Calculated properties

a-InGaZnO₄ (cooling rate 3 K/ps), O atom (bonded to 4 In; 3.84 Å from the defect) at interstitial H (charge +1; as a hydroxyl; nearest metals In at 2.6 Å, Zn at 2.6 Å, In at 2.6 Å, Ga at 2.7 Å and Zn at 2.9 Å) / LAK on r²SCAN geometries (remark: such values missed their lab check; a learned potential made the glass; includes a lasting rearrangement of the glass) / quadrupole coupling C_Q of ¹⁷O 1.31 MHz